compound & case & functional & remark & initial-state O 1s core-level binding energy shift relative to the O average in the defect-free film [eV] & initial-state ΔBE(O 1s) vs. the same atom without the defect [eV] \\
\hline
low-density a-InGaZnO4 (ρ = 4.75 g/cm³) & O atom (bonded to 2 In and 2 Zn; 3.54 Å from the defect) at interstitial H (charge -1; as H on metal; nearest metals Ga at 1.6 Å, In at 2.9 Å, Zn at 2.9 Å, In at 3.1 Å and Zn at 3.1 Å) & r²SCAN & not checked against measurements; a learned potential made the glass; the structure isn't a minimum in HSE06; usually not the lowest form at this charge; includes a lasting rearrangement of the glass; without the cell's charged background, about 0.2 eV higher per unit of positive charge; with the core hole its sign may differ & -0.21 & -0.02 \\